First-principles data

## Sb5AlN3As3 (space group P3m1)
r2SCAN+D3(BJ) results
remark: doubtful: it includes the strain energy of another functional's geometry
formation enthalpy: 0.29 eV atom⁻¹

## GeTiO4 (space group C2)
PBEsol results
formation enthalpy: -2.36 eV atom⁻¹

## perovskite VSrO₃
SCAN results
remark: doubtful: it includes the strain energy of another functional's geometry
formation enthalpy: -3.11 eV atom⁻¹

## Al₄Ni₃Ru (space group P4/mmm, tetragonal)
rVV10 results
formation enthalpy: -0.68 eV atom⁻¹

## Co₃BiNa₄O₈ (space group R-3m, rhombohedral)
PBE+U results
formation enthalpy: -1.56 eV atom⁻¹

## IrPt2Si4 (space group C2/m)
PBEsol results
formation enthalpy: -0.61 eV atom⁻¹

## Sc₅BiSe₆Te₃ (space group P3m1, trigonal)
optB88-vdW results
remark: doubtful: it includes the strain energy of another functional's geometry
formation enthalpy: -1.39 eV atom⁻¹

## SnSr₂Ba₂GeS₈ (space group Pm, monoclinic)
r²SCAN results
formation enthalpy: -1.67 eV atom⁻¹